Within RPBE, AsH3 adsorbed on bare NiSi(010), in the setting Pnma, whose b is the shortest axis (coverage 0.89 per nm², intact) (remark: the thin slab distorts; the surface is metastable, as it has a lower form; at best metastable, as a reacted form is lower in r2SCAN+rVV10) is found to have a shortest As-Ni bond length between adsorbate and surface of 2.40 angstrom.